DFT results

crystal  symmetry  system  method  remark  result
Ta$_{6}$NbVC$_{4}$  P3m1  neutral native vanadium interstitial, simulation box of 48 atoms  r2SCAN meta-GGA  doubtful: the result may have an error that comes from the set-up or the analysis  maximum change in position of a host atom 2.005 angstrom
phi-AgIn2  I4/mcm  Ni substituting for In, 1 in 16  r2SCAN meta-GGA  -  average DOS within approximately ±0.4 eV of the Fermi level 0.386 states/eV per atom
Y$_{3}$Pd$_{12}$Ag  P4/mmm  -  DFT-LDA  -  average DOS within approximately ±0.4 eV of the Fermi level 0.731 states/eV per atom
ScSbO$_{4}$  I4$_{1}$md  -  r2SCAN meta-GGA  -  a-axis length 6.680 angstrom; c 6.397 angstrom
MgScPt$_{4}$Si$_{2}$  Amm2  neutral silicon vacancy (6-fold site), simulation box of 24 atoms  HSE12s  -  average DOS within approximately ±0.4 eV of the Fermi level 0.312 states/eV per atom
Mg$_{4}$Cu$_{5}$Zn  P4/mmm  -  DFT (PBEsol)  -  average DOS within approximately ±0.4 eV of the Fermi level 0.282 states/eV per atom
CaCo$_{2}$Si$_{2}$  -  (100) surface slab, around 10 angstroms thick, outermost cobalt swapped out for zinc  HSE06 hybrid DFT  -  theoretical energy band gap 0.00 eV
Ba$_{6}$Mg$_{2}$In  Fmmm  (010) surface, 14.9 Å thick film  r2SCAN meta-GGA  -  mean nearest-neighbour (NN) spacing 3.647 angstrom; slab thickness between the outermost nuclei 11.98 angstrom; minimum nearest-neighbour distance 3.593 angstrom
Cs$_{2}$PtH$_{4}$  P4$_{2}$/mnm  (100) surface, 15.2 Å thick film  vdW-DF3-opt1  -  theoretical direct gap E$_{g}$,dir 2.857 eV
Ti$_{2}$GeO$_{6}$  P4$_{2}$/mnm  -  r2SCAN meta-GGA  -  electron effective mass 1.26 m₀
TaNbO5  Pmc21  -  DFT (PBEsol)  -  E$_{form}$ -2.75 eV/atom
Ag$_{6}$Zn$_{6}$Sn  C2/m  cadmium atom occupying a silver lattice site (site 3 of 3), 1 out of 12  DFT (PBEsol)  -  average DOS within approximately ±0.4 eV of the Fermi level 0.252 states/eV per atom
CoAg2Al2  R3m  -  DFT-LDA  -  average DOS within approximately ±0.2 eV of the Fermi level 0.652 states/eV per atom; spin polarization near the Fermi level -41.86 %; largest local spin magnetic moment μ$_{spin}$ 1.273 Bohr magnetons
NbCuAl$_{2}$  P4/mmm  zinc atom occupying a copper lattice site, 1 out of 8  optB88-vdW  doubtful: it includes the strain energy of another functional's geometry  ΔE$_{sub}$ -0.03 eV
EuIrSn$_{2}$  Cmcm  (001) surface, 7.5 Å thick film  HSE06 hybrid DFT  -  E$_{vac}$ − E$_{F}$ 3.98 eV
TiVO$_{4}$  Pmc2$_{1}$  bismuth atom occupying a vanadium lattice site, 1 out of 4  DFT-LDA  doubtful  theoretical max. energy gap near E$_{F}$ 1.809 eV